At the r²SCAN+rVV10 with HSE06 band edges level, the rhombohedral MoB2 (10-14)/orthorhombic AlGaN2 (010) [wurtzite (10-10)] interface (remark: this method failed a lab check: a barrier's change between two metals on one substrate) shows a Schottky barrier to the conduction band of 1.47 eV and a Schottky barrier to the valence band of 2.92 eV. At the r²SCAN+rVV10 with HSE06 band edges level, Co(0001) on NaCl(001) (rock salt structure) shows a Schottky barrier to the conduction band of 2.87 eV. At the r²SCAN+rVV10 with HSE06 band edges level, the fcc Au (111)/tetragonal Cu2ZnGeSe4 (103) interface (remark: this method failed a lab check: a barrier's change between two metals on one substrate) shows a Schottky barrier to the conduction band of 0.316 eV and a Schottky barrier to the valence band of 0.479 eV. According to r²SCAN+rVV10 with HSE06 band edges, Fm-3m Al(100) on I-4 ZnAl2Se4(001), fit 2 (remark: this method failed a lab check: a barrier's change between two metals on one substrate) has a Schottky barrier to the conduction band of 1.48 eV and a Schottky barrier to the valence band of 1.75 eV. At the r²SCAN with HSE06 band edges level, VSi2 on a BP (001) substrate (remark: this method failed a lab check: a barrier's change between two contacts on one III–V crystal; this method failed a lab check: a barrier's change between two nitrides or other such compounds on Si or Ge) shows a Schottky barrier to the conduction band of 1.10 eV and a Schottky barrier to the valence band of 0.844 eV. At the r²SCAN+rVV10 with HSE06 band edges level, the CsCl-type ThTe (110)/rhombohedral RbSmO2 (10-14) interface (remark: this method failed a lab check: a barrier's change between two metals on one substrate; 4f levels left out) shows a Schottky barrier to the conduction band of 0.298 eV and a Schottky barrier to the valence band of 4.59 eV. At the r²SCAN+rVV10 with HSE06 band edges level, a NbSe2 contact to 1L-phosphorene (remark: this method failed a lab check: a barrier's change between two contacts, against spectra) shows a Schottky barrier to the conduction band of 1.32 eV and a Schottky barrier to the valence band of 0.201 eV. According to r²SCAN+rVV10 with HSE06 band edges, P4/mbm Hf3Si2(100) on P42/mnm MgF2(110) (remark: this method failed a lab check: a barrier's change between two metals on one substrate) has a Schottky barrier to the conduction band of 1.97 eV and a Schottky barrier to the valence band of 7.66 eV. According to r²SCAN+rVV10 with HSE06 band edges, the cubic SrHg (111)/monoclinic Nb2O5 (100) interface (remark: this method failed a lab check: a barrier's change between two metals on one substrate) has a Schottky barrier to the conduction band of 0.211 eV and a Schottky barrier to the valence band of 3.90 eV. According to r²SCAN with HSE06 band edges, Zr5Si3 on a SiGe (110) substrate has a Schottky barrier to the conduction band of 0.616 eV and a Schottky barrier to the valence band of 0.418 eV. At the r²SCAN+rVV10 with HSE06 band edges level, P4/mmm MnGa(110) on Fd-3m C(110), fit 2 (remark: this method failed a lab check: a barrier's change between two metals on one substrate) shows a Schottky barrier to the conduction band of 3.96 eV and a Schottky barrier to the valence band of 1.35 eV. At the r²SCAN+rVV10 with HSE06 band edges level, a Ru (0001)/YF3 (010) (β-YF3 type) stack shows a Schottky barrier to the conduction band of 4.05 eV. According to r²SCAN+rVV10 with HSE06 band edges, the tetragonal FePt (001)/monoclinic Ga2O3 (100) interface (remark: this method failed a lab check: a barrier's change between two metals on one substrate) has a Schottky barrier to the conduction band of 0.0346 eV and a Schottky barrier to the valence band of 4.13 eV. At the r²SCAN with HSE06 band edges level, TaN on an InP (100) substrate (remark: this method failed a lab check: a barrier's change between two contacts on one III–V crystal; this method failed a lab check: a barrier's change between two nitrides or other such compounds on Si or Ge) shows a Schottky barrier to the conduction band of 0.301 eV and a Schottky barrier to the valence band of 1.03 eV. According to r²SCAN+rVV10 with HSE06 band edges, the TiSi2 (111) (Fddd)/trigonal BaMg2As2 (0001) interface (remark: this method failed a lab check: a barrier's change between two metals on one substrate) has a Schottky barrier to the conduction band of 0.497 eV and a Schottky barrier to the valence band of 1.08 eV. According to r²SCAN+rVV10 with HSE06 band edges, an Ag (111)/TiO2-terminated BaTiO3 (001) (cubic perovskite type) stack has a Schottky barrier to the conduction band of 0.101 eV. At the r²SCAN+rVV10 with HSE06 band edges level, the rhombohedral PtTe (0001)/tetragonal ZnP2 (001) interface (remark: this method failed a lab check: a barrier's change between two metals on one substrate) shows a Schottky barrier to the conduction band of 1.21 eV and a Schottky barrier to the valence band of 0.918 eV. At the r²SCAN+rVV10 with HSE06 band edges level, Fm-3m Au(100) on I-42m Cu2ZnSiTe4(001) (remark: this method failed a lab check: a barrier's change between two metals on one substrate) shows a Schottky barrier to the conduction band of 0.523 eV and a Schottky barrier to the valence band of 0.355 eV. At the r²SCAN+rVV10 with HSE06 band edges level, Ni(111) on TiO2(110) (brookite structure) shows a Schottky barrier to the conduction band of 0.539 eV. When Ni on TiO2 (rutile) is measured, the Schottky barrier for electrons is 1.1 eV (film, 298 K, effective barrier, thermally grown oxide on Ti, current-voltage). At the r²SCAN+rVV10 with HSE06 band edges level, the tetragonal HfSiS (001)/cubic RbCl (100) interface (remark: this method failed a lab check: a barrier's change between two metals on one substrate) shows a Schottky barrier to the conduction band of 3.88 eV and a Schottky barrier to the valence band of 2.41 eV. According to r²SCAN+rVV10 with HSE06 band edges, Fm-3m Ni(111) on P-3m1 La2O3(0001) (remark: this method failed a lab check: a barrier's change between two metals on one substrate) has a Schottky barrier to the conduction band of 1.52 eV and a Schottky barrier to the valence band of 3.75 eV. According to r²SCAN+rVV10 with HSE06 band edges, the hexagonal Nb2AlC (0001)/hexagonal Ba4Ta2O9 (10-10) interface, coincidence cell 2 (remark: this method failed a lab check: a barrier's change between two metals on one substrate) has a Schottky barrier to the conduction band of 2.44 eV and a Schottky barrier to the valence band of 3.16 eV. At the r²SCAN+rVV10 with HSE06 band edges level, the cubic LaSe (100)/cubic BaS (100) interface (remark: this method failed a lab check: a barrier's change between two metals on one substrate) shows a Schottky barrier to the conduction band of 0.139 eV and a Schottky barrier to the valence band of 2.93 eV. According to r²SCAN+rVV10 with HSE06 band edges, the fcc Cu (100)/half-Heusler VFeSb (100) interface (remark: this method failed a lab check: a barrier's change between two metals on one substrate) has a Schottky barrier to the conduction band of 0.672 eV and a Schottky barrier to the valence band of 0.773 eV.